DFT results

We ran DFT (r2SCAN) on the (001) face of TlCO₂H (Pnna, No. 52) (5.8 Å thick film) and found that its surface energy γ is 0.26 J m⁻².
We ran DFT-PBEsol on the (11-20) surface of BaAuO2 (P63/mmc) (6.3 Å film) and found that its surface energy γ is 0.39 J m⁻².
When the (112̄0) face of TiWN₂ (P3m1, No. 156) (7.6 Å thick film) is calculated with optB88-vdW (remark: doubtful: it includes the strain energy of another functional's geometry), the surface energy γ is 1.43 J m⁻².
We ran DFT (r2SCAN) on the (110) face of CoPt₈ (I4/mmm, No. 139) (11.7 Å thick film) and found that its surface energy γ is 1.97 J m⁻².
When the (010) surface of La3NiSi3 (Imm2) (10.8 Å film) is calculated with DFT-PBEsol, the surface energy γ is 1.42 J m⁻².
We ran hybrid DFT (HSE06) on the (101̄0) face of Sc₂Au₄ZnGa (R3̄m, No. 166) (6.6 Å thick film) (remark: doubtful: it includes the strain energy of another functional's geometry) and found that its surface energy γ is 1.15 J m⁻².
We ran hybrid DFT (HSE06) on the (110) face of Ag₃Cu₇ (P4mm, No. 99) (7.7 Å thick film) (remark: doubtful: it includes the strain energy of another functional's geometry) and found that its surface energy γ is 1.12 J m⁻².
We ran DFT-PBEsol on the (110) surface of Sr2MgBi2 (Cmc21) (9.4 Å film) and found that its surface energy γ is 0.76 J m⁻².
We ran HSE12s+SOC on the (101̄0) face of La₂Sc (R32, No. 155) (5.3 Å thick film) (remark: doubtful: it includes the strain energy of another functional's geometry) and found that its surface energy γ is 0.83 J m⁻².
When the (010) face of ordered LiBr₀.₅I₀.₅ (Cm, No. 8) (8.6 Å thick film) is calculated with hybrid DFT (HSE06), the surface energy γ is 0.14 J m⁻².
When the (100) face of Sc₂Au₂Zn₃ (C2/m, No. 12) (13.2 Å thick film) is calculated with DFT-PBEsol, the surface energy γ is 1.45 J m⁻².
We ran DFT (LDA) on the (110) face of Zr₄Al (I4/m, No. 87) (9.9 Å thick film) (remark: doubtful: it includes the strain energy of another functional's geometry) and found that its surface energy γ is 2.29 J m⁻².
We ran DFT (r2SCAN) on the (001) surface of MgB2C2 (Pnnm) (9.7 Å film) and found that its surface energy γ is 2.63 J m⁻².
We ran DFT (r2SCAN) on the (112̄0) face of ordered Ta₀.₅Nb₀.₅W₂ (P3̄m1, No. 164) (6.8 Å thick film) and found that its surface energy γ is 3.29 J m⁻².
When the (110) surface of Ti7Nb3 (C2/m) (13.0 Å film) is calculated with HSEsol (remark: doubtful: it includes the strain energy of another functional's geometry), the surface energy γ is 2.21 J m⁻².
We ran PET-OMat-S (machine-learned potential) on the (110) face of Ag₃Al₅ (P4/mmm, No. 123) (8.1 Å thick film) and found that its surface energy γ is 0.88 J m⁻².
When the (112̄0) face of ordered BaCd₀.₅Zn₀.₅OS (P3m1, No. 156) (4.1 Å thick film) is calculated with hybrid DFT (HSE06), the surface energy γ is 0.43 J m⁻².
When the (010) surface of ZnTiO3 (Cmc21) (13.7 Å film) is calculated with OFR2 (remark: doubtful: it includes the strain energy of another functional's geometry), the surface energy γ is 0.58 J m⁻².
We ran DFT (LDA) on the (001) face of TiMnO₄ (P2/c, No. 13) (4.9 Å thick film) (remark: not the ground state; doubtful: it includes the strain energy of another functional's geometry) and found that its surface energy γ is 1.52 J m⁻².
When the (001) face of HfPo (Fm3̄m, No. 225) (11.9 Å thick film) is calculated with DFT (r2SCAN), the surface energy γ is -1.24 J m⁻².
When the (110) face of Rh₂NiGe (Fm3̄m, No. 225) (6.2 Å thick film) is calculated with SOGGA (remark: doubtful: it includes the strain energy of another functional's geometry), the surface energy γ is 1.98 J m⁻².
We ran DFT-PBEsol on the (110) surface of Ni5CuAl4 (P4/mmm) (4.1 Å film) and found that its surface energy γ is 1.85 J m⁻².
When the (101̄0) face of LaPdAg₂In₄ (R3̄m, No. 166) (6.7 Å thick film) is calculated with AM05 (remark: doubtful: it includes the strain energy of another functional's geometry), the surface energy γ is 0.96 J m⁻².
We ran r2SCAN+SOC on the (100) face of Zr₂Zn₃ (Fdd2, No. 43) (9.3 Å thick film) (remark: doubtful: it includes the strain energy of another functional's geometry) and found that its surface energy γ is 1.84 J m⁻².
When the (001) face of Hf₂C (Fd3̄m, No. 227) (13.8 Å thick film) is calculated with DFT (r2SCAN), the surface energy γ is 2.03 J m⁻².
We ran MACE-MPA-0 (machine-learned potential) on the (110) face of CaLaInGa (F4̄3m, No. 216) (5.3 Å thick film) and found that its surface energy γ is 0.61 J m⁻².
When the (112̄0) face of TiWP₂ (P3̄m1, No. 164) (11.2 Å thick film) is calculated with SevenNet-l3i5 (machine-learned potential), the surface energy γ is 1.73 J m⁻².
When the (100) face of HfFeNiSi₂ (I4̄m2, No. 119) (5.5 Å thick film) is calculated with DFT (r2SCAN) (remark: doubtful), the surface energy γ is 2.36 J m⁻².
We ran SevenNet-l3i5 (machine-learned potential) on the (110) face of Nb₂MoCo (Fm3̄m, No. 225) (8.8 Å thick film) and found that its surface energy γ is 1.65 J m⁻².
We ran optB88-vdW on the (0001) face of RuCu₂Al₆ (P3̄m1, No. 164) (10.2 Å thick film) (remark: doubtful: it includes the strain energy of another functional's geometry) and found that its surface energy γ is 1.41 J m⁻².
When the (010) face of SrZnSn₂ (P2₁/m, No. 11) (11.3 Å thick film) is calculated with HISS (remark: doubtful: it includes the strain energy of another functional's geometry), the surface energy γ is 0.61 J m⁻².
When the (010) face of ordered Cd₀.₄Zn₀.₆S (Cm, No. 8) (7.8 Å thick film) is calculated with DFT-PBEsol, the surface energy γ is 0.45 J m⁻².